First-principles data

Task: estimate the r2SCAN+rVV10 result for Sn2HgI4 [R-3m, #166].
Answer: energy above the hull (EAH) 55 meV/atom, E_coh 2.32 eV per atom, density 5.55 g cm⁻³ and formation energy with SOC -0.364 eV per atom

Task: estimate the r2SCAN result for HfYCa2P4 [P2/m, #10].
Answer: N(E_F) including spin-orbit coupling 0.34 per eV per atom and cohesive energy with SOC 4.91 eV per atom

Q: What does r2SCAN give for NbCaF6 [P-1, #2]?
A: The volume is 18.9 Å^3/atom.

Q: What does r2SCAN give for the 121Sb Mössbauer spectrum of AgSb [C2/m]?
A: The δ_IS (Sb, rel. to InSb) is -2.06 mm/s, the signed quadrupole coupling constant (QCC) of Sb is 5.84 mm/s, the V_zz(Sb) is -13.3 ×10²¹ V/m² and the Sb-site field-gradient asymmetry parameter is 0.23.

Q: What does r2SCAN give for Ag6BaF12 [R-3m, #166]?
A: The elastic tensor component C11 is 168 GPa, the elastic tensor component C12 is 116 GPa, the elastic tensor component C13 is 31.4 GPa, the elastic tensor component C33 is 52.7 GPa, the elastic tensor component C44 is 6.3 GPa and the elastic tensor component C14 is 1.0 GPa.

Q: What does r2SCAN give for TiSb [P63/mmc, #194]?
A: The R(450 nm) is 48 %, the R(550 nm) is 47 %, the R(633 nm) is 45 % and the R(650 nm) is 45 %.

Q: What does r2SCAN give for CrAsS [Pca21]?
A: The N_v at 300 K is 7e+19 cm⁻³, the splitting between the top valence band and the next same-spin band is 0.02 eV and the absolute energy difference between the majority- and minority-spin VBMs is 0.10 eV.

Q: What does r2SCAN+U give for CrZnF5 [P21/c, #14]?
A: The valence-band hole effective mass at an angle of 4° to the reciprocal axis c* is 14 m_0, the hole effective mass along b is 15 m_0 and the m_h at 4° to [100] is 23 m_0.

Task: estimate the r2SCAN result for Sr4Ba3 [C2/m, #12].
Answer: smallest strontium–strontium separation d_min 4.09 Å and smallest barium–barium separation d_min 4.15 Å

Q: What does r2SCAN give for FeNp [Fd-3m, #227]?
A: The mean Bader atomic volume of neptunium is 18.5 Å^3 and the mean Bader atomic volume of iron is 12.9 Å^3.

Q: What does r2SCAN give for InPt5P [P4/mmm, #123]?
A: The color coordinate L* is 81, the a* is 0.00, the b* coordinate in CIELAB colour space is 0.00 and the C* is 0.00.

Task: estimate the r2SCAN result for Na3PbIn3O8 [R-3m].
Answer: In 5p PDOS per atom integrated over occupied states 0.7, In 5p-band center vs. VBM (occupied states) -2.49 eV, O 2p PDOS per atom integrated over occupied states 5.0 and O 2p-band center vs. VBM (occupied states) -1.54 eV